{"formula": "RaSnWO6", "sg": "P2_1/m", "xc": "r2SCAN", "calculated energy band gap [eV]": 3.14}
{"formula": "Nd2CuTiO6", "sg": "P2_1/c", "xc": "r2SCAN", "average volume per atom [Å3/atom]": 12.0}
{"formula": "Ni2Pd13", "sg": "P-1", "xc": "r2SCAN", "total magnetic moment per atom [μB/atom]": 0.45}
{"formula": "Na2Cu3O4", "sg": "Pnma", "xc": "r2SCAN", "calculated energy band gap [eV]": 0.00}
{"formula": "K5Sr3Nb4Mo4O24", "sg": "C2", "xc": "PBEsol", "average volume per atom [Å3/atom]": 12.4}
{"formula": "MnIr6AlB", "sg": "F-43m", "xc": "r2SCAN", "average volume per atom [Å3/atom]": 13.6}
{"formula": "Zn2TiMoN4", "sg": "P6_3/mmc", "xc": "r2SCAN", "average volume per atom [Å3/atom]": 11.6}
{"formula": "Cu2OsTaO6", "sg": "R-3", "xc": "r²SCAN+U", "total magnetic moment per atom [μB/atom]": 0.00}
{"formula": "Ni2PdO4", "sg": "Cmmm", "xc": "r²SCAN+U", "largest altermagnetic splitting between spin-up and spin-down bands [eV]": 0.57, "mean altermagnetic spin-splitting energy ⟨ΔE⟩ [eV]": 0.094, "stabilization energy of the best altermagnetic state over the best non-altermagnetic state [meV per magnetic atom]": 0.6}
{"formula": "AgNbF6", "sg": "Fm-3m", "xc": "r2SCAN", "shear modulus [GPa]": 5, "Young's modulus [GPa]": 15}
{"formula": "YFe2GeSi", "sg": "I4mm", "xc": "r2SCAN", "K_0 [GPa]": 120}
{"formula": "InAlTe2(10-17) surface", "sg": "R3m", "xc": "r²SCAN+rVV10", "remark": "may be polar", "surface energy per unit area [J/m²]": 0.44}